Calculated properties

Ni₄In₆BiSb [No. 38] was studied in PBEsol, where its calculated band gap Eg equals 0.00 eV.